Calculated properties

Within r2SCAN+rVV10, monoclinic InSbTe₃ (P2₁/m) is found to have a mean Bader basin volume (In) of 20.3 Å³, a mean Bader basin volume (Sb) of 25.4 Å³ and a mean Bader basin volume (Te) of 38.7 Å³.

Y6MgCu2 (Immm) was studied in r2SCAN meta-GGA, where its mean Bader basin volume (Y) equals 24.1 Å³, its mean Bader basin volume (Mg) equals 37.9 Å³ and its mean Bader basin volume (Cu) equals 30.0 Å³.

monoclinic Li₃CrF₆ was studied in HSE06 hybrid DFT, where its sizes of the largest moments within atomic spheres (Cr) equals 2.42 μB.

Within r2SCAN meta-GGA, Mg2Rh12P7 (P-6) is found to have a resistivity times mean free path along worst axis of 54.8 ×10⁻¹⁶ Ω m².